Computed values

Within PBEsol on HSE06 geometries, Ga-site Co (Co$_\text{Ga}$) in InGaZnO$_{4}$ in P2/m, no. 10 (Ga and Zn ordered in rows, charge +1, spin 3/2, about Cs symmetry, nucleus: O with 1 Co at 1.86 Å, 2 Zn at 2.01 Å and 1 Ga at 2.16 Å, 1.86 Å from the atom with the most spin) (remark: the ground state is unsure; the sign means little, as η is near 1) is found to have a quadrupole coupling eQVzz/h of ¹⁷O of -3.82 MHz. Within r2SCAN on HSE06 geometries, O-site F complexed with F in an interstitial position (F$_\text{O}$–F$_\text{i}$) in m-HfO$_{2}$ (charge +1, spin 1/2, on the O site with 3 Hf at a mean 2.08 Å, about C1 symmetry, nucleus: O with 3 Hf at 2.07 to 2.16 Å and 1 O at 2.22 Å, 2.22 Å from the atom with the most spin) (remark: a lower, rearranged state exists) is found to have a quadrupole coupling eQVzz/h of ¹⁷O of -3.35 MHz and a net spin on the atom (in its Voronoi cell) of 0.230 electrons. Si-site B complexed with H in an interstitial position (B$_\text{Si}$–H$_\text{i}$) in α-quartz SiO$_{2}$ (charge +1, spin 1/2, about C1 symmetry, nucleus: O with 1 B at 1.41 Å and 1 Si at 1.65 Å, 2.24 Å from the atom with the most spin) was studied in r2SCAN on HSE06 geometries (remark: HSE06, which gave the structure, may spread the hole too far), where its quadrupole coupling eQVzz/h of ¹⁷O equals 6.78 MHz and its net spin on the atom (in its Voronoi cell) equals 0.295 electrons. Al-site C complexed with a vacant Al site (C$_\text{Al}$–Va$_\text{Al}$) in α-Al$_{2}$O$_{3}$ (charge +2, spin 2, about C1 symmetry, nucleus: O with 3 Al at 1.89 to 1.98 Å, with the most spin, mean of 2 alike) was studied in r2SCAN on HSE06 geometries (remark: the ground state is unsure), where its quadrupole coupling eQVzz/h of ¹⁷O equals -10.7 MHz and its net spin on the atom (in its Voronoi cell) equals 0.703 electrons.